First-principles data

Within DFT (PBEsol), a Cd atom occupying a vanadium lattice site (Cd(V)) in zircon-type VLuO4 in I4_1/amd, No. 141 (on 1 of 6 sublattice sites) (remark: doubtful) is found to have a substitution energy E_sub of 11.97 eV.
Within DFT (PBEsol), a Mn atom occupying a Fe lattice site (Mn(Fe)) in Fe2BaB2O7 in R32, No. 155 (on 1 of 6 sublattice sites) (remark: not the ground state) is found to have a theoretical width of the largest electronic gap close to EF of 0.552 eV and a theoretical E_LUMO − E_HOMO of 0.552 eV.
A neutral S-on-B antisite defect (S(B)) in CuBSSe in I2_12_12_1, No. 24 (32-atom cell, chemical potentials of the pure elements) was studied in PET-OMat-S (machine-learned potential), where its defect formation enthalpy ΔHf equals 2.76 eV.
Within DFT (r2SCAN), a neutral vacancy on the F sublattice (V(F)) in CsClF2 in Pnnm, No. 58 (32-atom cell, chemical potentials of the pure elements) is found to have a defect formation enthalpy ΔHf of 2.22 eV.